Relaxed structures from a DFT study of interstitial F at the 1/2⟨110⟩ 60° dislocation in Pt (Fm-3m)

They can include metastable forms and reference structures, such as a clean host or a free molecule. Learned potentials proposed many of the starting structures, and made any amorphous part.

The defect in the dipole's cell (FPt630), relaxed in PBEsol with the first 423 atoms held:
631
Lattice="42.2779 0 -0.6929 1.1936 27.1104 0.6847 0 0 8.3149" pbc="T T T"
Pt 19.886 1.14 -0.294
Pt 40.86 10.074 -0.264
Pt 42.398 12.442 -0.335
Pt 14.929 1.365 -0.198
Pt 28.166 5.28 -0.194
Pt 23.306 5.441 -0.23
Pt 25.012 7.633 -0.173
Pt 39.349 7.726 -0.17
Pt 36.134 9.88 -0.16
Pt 41.211 3.319 -0.053
Pt 33.006 5.25 -0.098
Pt 37.839 5.403 -0.083
Pt 29.799 7.508 -0.136
Pt 34.577 7.553 -0.115
Pt 31.403 9.778 -0.118
Pt 26.667 9.852 -0.117
Pt 23.578 12.271 -0.046
Pt 20.491 14.74 0.061
Pt 22.11 16.962 0.119
Pt 6.497 8.136 0.16
Pt 19.104 19.406 0.208
Pt 20.867 21.591 0.25
Pt 3.283 10.302 0.276
Pt 1.832 7.935 0.397
Pt 19.376 26.111 0.375
Pt 3.902 3.552 0.641
Pt 0.425 5.613 0.55
Pt 2.385 1.282 0.67
Pt 5.384 5.79 0.67
Pt 7.409 1.505 0.841
Pt 17.409 1.259 1.143
Pt 24.053 3.176 1.091
Pt 40.049 12.33 1.115
Pt 41.607 14.702 1.062
Pt 12.444 1.446 1.191
Pt 19.124 3.394 1.151
Pt 9.064 3.68 1.159
Pt 25.738 5.352 1.16
Pt 20.866 5.542 1.173
Pt 15.929 5.752 1.247
Pt 27.405 7.556 1.227
Pt 22.625 7.728 1.214
Pt 41.734 7.829 1.162
Pt 38.498 9.97 1.181
Pt 14.135 3.605 1.255
Pt 35.419 5.313 1.308
Pt 40.266 5.507 1.277
Pt 10.762 5.854 1.346
Pt 32.19 7.507 1.269
Pt 36.963 7.631 1.253
Pt 17.899 7.949 1.26
Pt 13.284 8.148 1.343
Pt 29.034 9.793 1.27
Pt 33.769 9.811 1.255
Pt 24.306 9.941 1.27
Pt 19.616 10.17 1.302
Pt 25.925 12.167 1.324
Pt 42.171 1.156 1.377
Pt 38.747 3.204 1.353
Pt 8.763 8.133 1.436
Pt 14.958 10.408 1.369
Pt 21.236 12.392 1.36
Pt 16.558 12.638 1.411
Pt 22.828 14.614 1.423
Pt 2.049 26.11 1.411
Pt 7.009 26.345 1.436
Pt 10.299 10.499 1.458
Pt 11.866 12.784 1.473
Pt 18.149 14.861 1.467
Pt 13.451 15.044 1.499
Pt 8.742 15.061 1.545
Pt 19.773 17.083 1.526
Pt 15.062 17.283 1.539
Pt 10.327 17.362 1.539
Pt 7.154 19.589 1.536
Pt 3.893 21.74 1.505
Pt 8.726 21.892 1.52
Pt 5.439 24.047 1.453
Pt 5.625 10.413 1.583
Pt 7.17 12.741 1.56
Pt 4.032 14.919 1.631
Pt 5.595 17.263 1.58
Pt 2.381 19.417 1.591
Pt 16.719 19.502 1.596
Pt 11.931 19.631 1.558
Pt 13.566 21.857 1.617
Pt 10.327 24.161 1.561
Pt 4.186 8.041 1.68
Pt 0.937 10.184 1.742
Pt 2.468 12.557 1.679
Pt 0.869 17.07 1.684
Pt 18.426 21.693 1.653
Pt 20.14 23.853 1.695
Pt 15.229 24.049 1.711
Pt 21.849 25.993 1.715
Pt 11.971 26.372 1.709
Pt 16.908 26.219 1.792
Pt 2.878 5.714 1.933
Pt 1.406 3.435 2.005
Pt 4.893 1.414 2.082
Pt 6.46 3.672 2.175
Pt 42.398 12.442 2.437
Pt 19.886 1.14 2.478
Pt 9.943 1.492 2.474
Pt 21.594 3.28 2.498
Pt 23.306 5.441 2.541
Pt 40.859 10.074 2.507
Pt 14.929 1.365 2.573
Pt 16.637 3.508 2.587
Pt 28.166 5.28 2.577
Pt 18.411 5.65 2.59
Pt 8.079 5.824 2.644
Pt 29.799 7.508 2.636
Pt 25.012 7.633 2.599
Pt 39.349 7.726 2.602
Pt 20.252 7.835 2.617
Pt 36.134 9.88 2.612
Pt 41.211 3.319 2.719
Pt 11.615 3.668 2.662
Pt 33.006 5.25 2.674
Pt 37.839 5.403 2.688
Pt 13.394 5.828 2.683
Pt 34.577 7.553 2.657
Pt 15.576 8.061 2.684
Pt 31.403 9.778 2.654
Pt 26.667 9.852 2.654
Pt 21.955 10.049 2.667
Pt 17.285 10.295 2.717
Pt 23.578 12.271 2.726
Pt 11.017 8.177 2.773
Pt 12.629 10.482 2.798
Pt 18.898 12.518 2.77
Pt 14.214 12.732 2.826
Pt 20.491 14.74 2.833
Pt 2.986 23.939 2.84
Pt 4.534 26.236 2.789
Pt 6.497 8.136 2.932
Pt 7.97 10.47 2.898
Pt 9.519 12.784 2.899
Pt 15.803 14.967 2.87
Pt 11.096 15.078 2.904
Pt 22.11 16.962 2.891
Pt 17.423 17.193 2.923
Pt 7.96 17.331 2.938
Pt 12.695 17.344 2.923
Pt 4.767 19.512 2.939
Pt 9.541 19.634 2.925
Pt 1.466 21.637 2.916
Pt 6.312 21.83 2.886
Pt 11.142 21.902 2.95
Pt 7.883 24.131 2.87
Pt 9.486 26.403 2.935
Pt 3.283 10.302 3.048
Pt 4.817 12.664 3.001
Pt 6.387 15.004 2.968
Pt 3.231 17.173 3.01
Pt 19.104 19.406 2.98
Pt 14.325 19.58 2.967
Pt 20.867 21.591 3.021
Pt 15.994 21.783 3.035
Pt 12.779 24.121 3.044
Pt 1.679 14.814 3.077
Pt 17.681 23.958 3.103
Pt 19.376 26.111 3.147
Pt 1.832 7.935 3.169
Pt 14.443 26.308 3.173
Pt 0.425 5.613 3.322
Pt 2.385 1.282 3.441
Pt 3.902 3.552 3.412
Pt 5.385 5.79 3.442
Pt 7.409 1.505 3.613
Pt 41.607 14.702 3.833
Pt 17.409 1.259 3.915
Pt 24.053 3.176 3.863
Pt 19.124 3.394 3.923
Pt 9.064 3.68 3.931
Pt 25.738 5.352 3.931
Pt 20.866 5.543 3.944
Pt 41.734 7.829 3.933
Pt 40.049 12.33 3.886
Pt 12.444 1.446 3.963
Pt 14.135 3.605 4.027
Pt 40.266 5.507 4.048
Pt 15.929 5.752 4.018
Pt 32.19 7.507 4.04
Pt 27.405 7.556 3.998
Pt 36.963 7.631 4.025
Pt 22.625 7.728 3.986
Pt 17.9 7.949 4.032
Pt 29.034 9.793 4.042
Pt 33.769 9.811 4.026
Pt 24.306 9.941 4.042
Pt 38.498 9.97 3.953
Pt 42.171 1.156 4.149
Pt 38.747 3.204 4.125
Pt 35.419 5.313 4.079
Pt 10.763 5.854 4.118
Pt 13.284 8.148 4.114
Pt 19.616 10.17 4.074
Pt 14.958 10.408 4.14
Pt 25.925 12.167 4.095
Pt 21.236 12.392 4.132
Pt 8.763 8.133 4.208
Pt 10.299 10.499 4.23
Pt 16.558 12.638 4.183
Pt 11.866 12.784 4.245
Pt 22.828 14.614 4.195
Pt 18.149 14.861 4.239
Pt 5.439 24.047 4.225
Pt 2.049 26.11 4.182
Pt 7.009 26.345 4.208
Pt 7.17 12.741 4.331
Pt 13.451 15.044 4.271
Pt 8.742 15.061 4.316
Pt 19.773 17.083 4.298
Pt 15.062 17.283 4.311
Pt 10.327 17.362 4.311
Pt 7.153 19.589 4.308
Pt 11.931 19.631 4.33
Pt 3.893 21.74 4.277
Pt 8.726 21.892 4.292
Pt 10.327 24.161 4.332
Pt 5.625 10.413 4.355
Pt 2.468 12.557 4.45
Pt 4.032 14.919 4.403
Pt 5.595 17.263 4.352
Pt 2.381 19.417 4.362
Pt 16.719 19.502 4.367
Pt 18.426 21.693 4.425
Pt 13.566 21.857 4.389
Pt 4.186 8.041 4.452
Pt 0.937 10.184 4.514
Pt 0.869 17.07 4.456
Pt 20.14 23.853 4.467
Pt 15.229 24.049 4.482
Pt 21.849 25.992 4.487
Pt 11.971 26.372 4.48
Pt 16.908 26.219 4.564
Pt 2.878 5.714 4.705
Pt 1.406 3.435 4.777
Pt 4.894 1.414 4.854
Pt 6.46 3.672 4.947
Pt 19.886 1.14 5.25
Pt 9.943 1.492 5.246
Pt 42.398 12.442 5.208
Pt 14.929 1.365 5.345
Pt 21.594 3.28 5.27
Pt 28.166 5.28 5.349
Pt 23.306 5.441 5.313
Pt 40.859 10.074 5.279
Pt 16.638 3.508 5.359
Pt 11.615 3.668 5.433
Pt 33.006 5.25 5.445
Pt 18.412 5.65 5.362
Pt 8.079 5.824 5.416
Pt 29.799 7.508 5.408
Pt 25.012 7.633 5.37
Pt 34.577 7.553 5.428
Pt 39.349 7.726 5.373
Pt 20.252 7.835 5.389
Pt 31.403 9.778 5.425
Pt 26.667 9.852 5.426
Pt 36.134 9.88 5.384
Pt 21.955 10.049 5.439
Pt 41.211 3.319 5.491
Pt 37.839 5.403 5.46
Pt 13.394 5.828 5.455
Pt 15.576 8.061 5.456
Pt 11.017 8.177 5.545
Pt 17.285 10.295 5.489
Pt 23.578 12.271 5.498
Pt 18.898 12.518 5.542
Pt 12.629 10.482 5.569
Pt 14.214 12.732 5.597
Pt 20.491 14.74 5.604
Pt 15.803 14.967 5.641
Pt 2.986 23.939 5.612
Pt 7.883 24.131 5.642
Pt 4.534 26.236 5.56
Pt 6.497 8.136 5.703
Pt 7.97 10.47 5.67
Pt 9.519 12.784 5.67
Pt 6.387 15.004 5.739
Pt 11.096 15.078 5.675
Pt 22.11 16.962 5.663
Pt 17.423 17.193 5.695
Pt 7.96 17.331 5.71
Pt 12.695 17.344 5.695
Pt 4.767 19.512 5.711
Pt 9.541 19.634 5.697
Pt 14.325 19.58 5.739
Pt 1.465 21.637 5.688
Pt 6.312 21.83 5.658
Pt 11.142 21.902 5.722
Pt 9.486 26.403 5.706
Pt 3.283 10.302 5.819
Pt 4.817 12.664 5.772
Pt 1.679 14.814 5.848
Pt 3.231 17.173 5.782
Pt 19.104 19.406 5.751
Pt 20.867 21.591 5.793
Pt 15.994 21.783 5.807
Pt 12.779 24.121 5.815
Pt 1.832 7.935 5.94
Pt 17.68 23.958 5.875
Pt 19.376 26.111 5.919
Pt 14.443 26.308 5.944
Pt 0.425 5.613 6.093
Pt 2.385 1.282 6.213
Pt 3.902 3.552 6.184
Pt 5.385 5.79 6.213
Pt 7.409 1.505 6.384
Pt 24.053 3.176 6.634
Pt 41.607 14.702 6.605
Pt 17.409 1.259 6.687
Pt 12.444 1.446 6.735
Pt 19.124 3.394 6.695
Pt 9.064 3.68 6.702
Pt 25.738 5.352 6.703
Pt 20.866 5.543 6.716
Pt 41.734 7.829 6.705
Pt 38.498 9.97 6.725
Pt 40.049 12.33 6.658
Pt 14.135 3.605 6.798
Pt 40.266 5.507 6.82
Pt 15.929 5.752 6.79
Pt 32.19 7.507 6.812
Pt 27.405 7.556 6.77
Pt 36.963 7.631 6.797
Pt 22.625 7.728 6.758
Pt 17.9 7.949 6.803
Pt 29.034 9.793 6.814
Pt 33.769 9.811 6.798
Pt 24.306 9.941 6.814
Pt 19.616 10.17 6.846
Pt 42.171 1.156 6.921
Pt 38.747 3.204 6.897
Pt 35.419 5.313 6.851
Pt 10.762 5.854 6.889
Pt 13.284 8.148 6.886
Pt 14.958 10.408 6.912
Pt 25.925 12.167 6.867
Pt 21.236 12.392 6.904
Pt 8.763 8.133 6.98
Pt 10.299 10.499 7.002
Pt 16.558 12.638 6.954
Pt 11.866 12.784 7.017
Pt 22.828 14.614 6.966
Pt 18.149 14.861 7.011
Pt 13.451 15.044 7.042
Pt 3.893 21.74 7.048
Pt 5.439 24.047 6.996
Pt 2.049 26.11 6.954
Pt 7.009 26.345 6.979
Pt 5.625 10.413 7.126
Pt 7.17 12.741 7.103
Pt 8.742 15.061 7.088
Pt 19.773 17.083 7.07
Pt 5.595 17.263 7.123
Pt 15.062 17.283 7.083
Pt 10.327 17.362 7.083
Pt 2.381 19.417 7.134
Pt 16.719 19.502 7.139
Pt 7.153 19.589 7.08
Pt 11.931 19.631 7.101
Pt 8.726 21.892 7.063
Pt 10.327 24.161 7.104
Pt 4.186 8.041 7.224
Pt 2.468 12.557 7.222
Pt 4.032 14.919 7.174
Pt 0.869 17.07 7.227
Pt 18.426 21.693 7.196
Pt 13.566 21.857 7.16
Pt 20.14 23.853 7.239
Pt 0.937 10.184 7.286
Pt 15.229 24.049 7.254
Pt 21.849 25.992 7.259
Pt 16.908 26.219 7.336
Pt 11.971 26.372 7.252
Pt 1.406 3.435 7.549
Pt 2.878 5.714 7.477
Pt 4.893 1.414 7.625
Pt 6.46 3.672 7.718
Pt 9.943 1.492 8.018
Pt 21.594 3.28 8.042
Pt 16.637 3.508 8.131
Pt 18.411 5.65 8.134
Pt 11.615 3.668 8.205
Pt 8.079 5.824 8.187
Pt 13.393 5.828 8.227
Pt 20.252 7.835 8.16
Pt 15.576 8.061 8.227
Pt 21.955 10.049 8.211
Pt 11.017 8.177 8.317
Pt 17.285 10.295 8.261
Pt 12.629 10.482 8.341
Pt 18.898 12.518 8.314
Pt 4.533 26.236 8.332
Pt 7.97 10.47 8.442
Pt 14.214 12.732 8.369
Pt 9.519 12.784 8.442
Pt 15.803 14.967 8.413
Pt 11.096 15.078 8.447
Pt 6.312 21.83 8.429
Pt 2.986 23.939 8.384
Pt 7.883 24.131 8.414
Pt 4.817 12.664 8.544
Pt 6.387 15.004 8.511
Pt 17.423 17.193 8.467
Pt 7.96 17.331 8.482
Pt 12.695 17.344 8.467
Pt 4.767 19.512 8.483
Pt 9.541 19.634 8.468
Pt 14.325 19.58 8.511
Pt 1.465 21.637 8.46
Pt 11.142 21.902 8.493
Pt 9.485 26.403 8.478
Pt 1.679 14.814 8.62
Pt 3.231 17.173 8.554
Pt 15.994 21.783 8.578
Pt 17.68 23.958 8.647
Pt 12.779 24.121 8.587
Pt 14.443 26.308 8.716
Pt 24.829 0.929 -0.361
Pt 26.51 3.09 -0.266
Pt 39.263 14.586 -0.265
Pt 29.786 0.739 -0.189
Pt 37.7 12.221 -0.214
Pt 31.404 2.978 -0.105
Pt 28.275 12.088 -0.078
Pt 32.987 12.064 -0.123
Pt 29.86 14.339 -0.055
Pt 34.568 14.367 -0.145
Pt 34.74 0.83 -0.007
Pt 39.705 1.046 0.007
Pt 36.293 3.11 -0.034
Pt 25.169 14.496 0.009
Pt 31.432 16.6 -0.05
Pt 26.771 16.725 0.047
Pt 28.425 18.957 0.073
Pt 30.247 21.171 0.093
Pt 23.805 19.17 0.156
Pt 25.661 21.378 0.181
Pt 27.567 23.556 0.191
Pt 22.606 23.749 0.271
Pt 29.306 25.697 0.288
Pt 24.322 25.895 0.284
F 32.269 21.419 0.379
Pt 32.975 23.543 0.559
Pt 34.418 25.705 0.659
Pt 39.392 25.895 0.737
Pt 36.484 21.356 0.841
Pt 37.904 23.633 0.776
Pt 42.812 23.829 0.777
Pt 41.328 21.533 0.86
Pt 22.355 1.029 1.047
Pt 39.913 19.205 1.007
Pt 27.303 0.833 1.063
Pt 38.452 16.843 1.126
Pt 28.964 3.005 1.199
Pt 35.346 12.128 1.225
Pt 36.919 14.472 1.181
Pt 35.238 18.993 1.193
Pt 32.249 0.74 1.32
Pt 33.844 3.019 1.331
Pt 30.59 5.236 1.253
Pt 30.629 12.053 1.29
Pt 32.21 14.329 1.292
Pt 33.778 16.615 1.274
Pt 37.218 0.937 1.396
Pt 27.512 14.397 1.364
Pt 29.097 16.635 1.391
Pt 30.718 18.92 1.403
Pt 24.443 16.833 1.473
Pt 26.13 19.063 1.51
Pt 21.464 19.291 1.575
Pt 28.039 21.297 1.573
Pt 23.273 21.483 1.604
Pt 30.101 23.468 1.571
Pt 25.072 23.651 1.614
Pt 26.803 25.795 1.636
Pt 31.823 25.6 1.893
Pt 35.391 23.53 2.11
Pt 36.89 25.784 2.113
Pt 41.853 25.995 2.119
Pt 34.087 21.242 2.213
Pt 40.351 23.723 2.174
Pt 42.28 19.313 2.332
Pt 38.897 21.438 2.258
Pt 24.826 0.929 2.41
Pt 40.797 16.957 2.439
Pt 26.51 3.089 2.505
Pt 39.264 14.586 2.506
Pt 37.553 19.108 2.474
Pt 29.777 0.731 2.582
Pt 32.987 12.068 2.649
Pt 37.7 12.221 2.557
Pt 34.568 14.38 2.625
Pt 36.116 16.731 2.584
Pt 31.403 2.973 2.667
Pt 36.285 3.101 2.74
Pt 28.274 12.088 2.694
Pt 29.86 14.344 2.718
Pt 31.434 16.624 2.722
Pt 32.948 18.943 2.681
Pt 34.706 0.804 2.765
Pt 39.691 1.041 2.78
Pt 25.169 14.494 2.781
Pt 26.772 16.724 2.82
Pt 28.449 18.987 2.853
Pt 23.812 19.173 2.93
Pt 30.68 21.268 2.925
Pt 25.689 21.387 2.965
Pt 27.542 23.563 2.971
Pt 22.599 23.75 3.042
Pt 29.286 25.693 3.057
Pt 24.318 25.895 3.054
Pt 32.665 23.31 3.27
Pt 34.304 25.614 3.433
Pt 37.852 23.622 3.544
Pt 42.804 23.826 3.55
Pt 39.358 25.884 3.51
Pt 36.436 21.348 3.639
Pt 41.316 21.533 3.633
Pt 27.298 0.833 3.836
Pt 22.354 1.029 3.819
Pt 39.91 19.206 3.775
Pt 36.919 14.475 3.95
Pt 38.455 16.84 3.892
Pt 28.963 3.002 3.969
Pt 30.589 5.234 4.024
Pt 35.346 12.133 3.994
Pt 33.777 16.633 4.034
Pt 35.214 19.017 3.973
Pt 32.234 0.72 4.089
Pt 33.836 3.011 4.102
Pt 30.629 12.058 4.061
Pt 32.211 14.337 4.061
Pt 27.514 14.401 4.136
Pt 37.191 0.92 4.165
Pt 29.1 16.652 4.161
Pt 24.444 16.833 4.243
Pt 30.727 18.949 4.18
Pt 26.144 19.068 4.275
Pt 21.466 19.292 4.345
Pt 28.187 21.315 4.316
Pt 23.273 21.483 4.372
Pt 30.068 23.474 4.361
Pt 25.056 23.653 4.387
Pt 26.793 25.798 4.409
Pt 31.799 25.581 4.648
Pt 33.668 21.316 4.858
Pt 35.285 23.467 4.875
Pt 40.333 23.72 4.939
Pt 36.825 25.746 4.878
Pt 41.844 25.992 4.888
Pt 38.871 21.435 5.023
Pt 42.279 19.313 5.102
Pt 24.827 0.929 5.182
Pt 40.796 16.957 5.211
Pt 37.566 19.086 5.229
Pt 26.51 3.09 5.276
Pt 37.701 12.22 5.327
Pt 39.264 14.586 5.278
Pt 36.117 16.72 5.345
Pt 29.773 0.735 5.355
Pt 31.402 2.973 5.437
Pt 32.987 12.066 5.418
Pt 34.568 14.376 5.393
Pt 34.711 0.809 5.533
Pt 39.694 1.044 5.547
Pt 36.286 3.102 5.507
Pt 28.275 12.089 5.465
Pt 29.859 14.345 5.488
Pt 31.431 16.611 5.495
Pt 32.963 18.905 5.474
Pt 25.169 14.494 5.552
Pt 26.771 16.722 5.59
Pt 28.448 18.983 5.616
Pt 30.833 21.282 5.644
Pt 23.81 19.174 5.697
Pt 25.692 21.386 5.71
Pt 27.545 23.566 5.731
Pt 22.601 23.75 5.816
Pt 29.289 25.696 5.829
Pt 24.319 25.895 5.828
Pt 32.688 23.404 6.113
Pt 34.326 25.632 6.202
Pt 37.88 23.63 6.31
Pt 42.806 23.826 6.318
Pt 39.37 25.891 6.274
Pt 36.485 21.338 6.362
Pt 41.314 21.534 6.397
Pt 39.913 19.202 6.548
Pt 27.301 0.835 6.608
Pt 22.355 1.029 6.591
Pt 28.963 3.007 6.741
Pt 36.919 14.47 6.722
Pt 38.451 16.838 6.668
Pt 35.268 18.944 6.713
Pt 30.59 5.236 6.796
Pt 30.629 12.053 6.832
Pt 35.346 12.128 6.765
Pt 32.211 14.324 6.832
Pt 33.781 16.598 6.804
Pt 32.247 0.737 6.858
Pt 37.222 0.94 6.936
Pt 33.842 3.017 6.873
Pt 27.512 14.397 6.908
Pt 29.097 16.64 6.931
Pt 30.727 18.932 6.941
Pt 24.443 16.833 7.014
Pt 26.128 19.063 7.041
Pt 28.045 21.29 7.042
Pt 21.464 19.291 7.117
Pt 23.276 21.483 7.141
Pt 30.092 23.471 7.132
Pt 25.074 23.651 7.159
Pt 26.804 25.796 7.184
Pt 31.821 25.603 7.427
Pt 34.161 21.228 7.523
Pt 35.436 23.543 7.629
Pt 36.911 25.794 7.645
Pt 40.358 23.726 7.713
Pt 41.857 25.997 7.658
Pt 38.91 21.435 7.803
Pt 42.28 19.312 7.873
Pt 40.795 16.956 7.983
Pt 37.568 19.094 8.017
Pt 36.116 16.714 8.133
Pt 32.989 18.858 8.211
